Computed values

Formula, System, Theory, Remark, ²⁷Al isotropic hyperfine coupling constant [MHz], ²⁷Al anisotropic hyperfine constant b (A∥ = a + 2b) [MHz]
corundum (Al2O3), "pair made of a nitrogen dopant on an oxygen site and a nitrogen dopant on an oxygen site, charge -1, spin 1/2, about C1 symmetry, nucleus: Al with 5 O at 1.87 to 1.98 Å and 1 N at 1.99 Å, 4.58 Å from the atom with the most spin", DFT-HSE06, the isotropic part lacks core polarization, 49.0, 5.72
AlN, "carbon dopant on a nitrogen site, charge 0, spin 1/2, about Cs symmetry, nucleus: Al with 3 N at 1.87 to 1.92 Å and 1 C at 1.95 Å, 1.95 Å from the atom with the most spin, mean of 2 alike", PBEsol on HSE06 geometries, the isotropic part lacks core polarization, -6.38, 4.80